## cubic NbC, at a pressure of 3 GPa
PBEsol results
density of states within about 0.2 eV of the Fermi level: 0.357 states/eV per atom
mean Fermi velocity: 8.252 10⁵ m/s
Drude plasma energy (mean over directions): 7.638 eV
resistivity times mean free path, ρλ (mean over directions): 7.020 10⁻¹⁶ Ω m²

## WNb in Pm-3m, No. 221, using the WMo cell parameters
AM05 results
density of states within about 0.2 eV of the Fermi level: 0.507 states/eV per atom
mean Fermi velocity: 9.313 10⁵ m/s

## Zr₂HfN₃ in P-3m1, No. 164
PBEsol results
density of states within about 0.2 eV of the Fermi level: 0.301 states/eV per atom
shear modulus (Hill average): 164.7 GPa
Young's modulus (Hill average): 411.3 GPa
elastic constant C11: 483.2 GPa
elastic constant C12: 149.9 GPa
elastic constant C13: 187.7 GPa

## RuAl₂ in P4/mmm, No. 123
PBE results
density of states within about 0.2 eV of the Fermi level: 0.365 states/eV per atom
mean Fermi velocity: 8.190 10⁵ m/s

## RhCu in P3m1, No. 156
PBEsol results
density of states within about 0.2 eV of the Fermi level: 1.044 states/eV per atom
mean Fermi velocity: 3.406 10⁵ m/s
Drude plasma energy (mean over directions): 5.765 eV
Drude plasma energy (in the basal plane): 6.082 eV
Drude plasma energy (along c): 5.072 eV
resistivity times mean free path, ρλ (mean over directions): 7.159 10⁻¹⁶ Ω m²

## W₂IrAg in Pmm2, No. 25
r²SCAN results
density of states within about 0.2 eV of the Fermi level: 0.623 states/eV per atom
mean Fermi velocity: 4.112 10⁵ m/s
shear modulus (Hill average): 122.7 GPa
Young's modulus (Hill average): 321.9 GPa
Drude plasma energy (mean over directions): 4.845 eV
resistivity times mean free path, ρλ (mean over directions): 10.24 10⁻¹⁶ Ω m²

## osbornite (TiN), uniaxially strained by +0.8% along [111]
optB88-vdW results
density of states within about 0.2 eV of the Fermi level: 0.436 states/eV per atom
mean Fermi velocity: 6.800 10⁵ m/s
Drude plasma energy (mean over directions): 7.528 eV
Drude plasma energy (in the basal plane): 7.571 eV
Drude plasma energy (along c): 7.441 eV
resistivity times mean free path, ρλ (mean over directions): 6.103 10⁻¹⁶ Ω m²
experiment: unstrained TiN (Fm-3m): plasma energy 7 eV

## face-centered cubic Au, at a pressure of 6 GPa
LDA results
density of states within about 0.2 eV of the Fermi level: 0.275 states/eV per atom
mean Fermi velocity: 13.55 10⁵ m/s

## NiAs-type SnCu
r²SCAN results
density of states within about 0.2 eV of the Fermi level: 0.461 states/eV per atom
Drude plasma energy (mean over directions): 8.976 eV
Drude plasma energy (in the basal plane): 9.469 eV
Drude plasma energy (along c): 7.899 eV
resistivity times mean free path, ρλ (mean over directions): 7.333 10⁻¹⁶ Ω m²
resistivity times mean free path, ρλ (in the basal plane): 6.771 10⁻¹⁶ Ω m²

## TaWNbRu in F-43m, No. 216
r²SCAN results
density of states within about 0.2 eV of the Fermi level: 0.421 states/eV per atom
mean Fermi velocity: 3.404 10⁵ m/s
shear modulus (Hill average): 119.1 GPa
Young's modulus (Hill average): 309.5 GPa
elastic constant C11: 465.5 GPa
elastic constant C12: 153.1 GPa

## RuPtAgGa in F-43m, No. 216
r²SCAN results
density of states within about 0.2 eV of the Fermi level: 0.855 states/eV per atom
mean Fermi velocity: 3.775 10⁵ m/s
shear modulus (Hill average): 47.54 GPa
Young's modulus (Hill average): 132.1 GPa
elastic constant C11: 234.9 GPa
elastic constant C12: 180.4 GPa

## SrCu2P2 in I4/mmm, on the lattice of SrCu2As2
PBEsol results
density of states within about 0.2 eV of the Fermi level: 0.411 states/eV per atom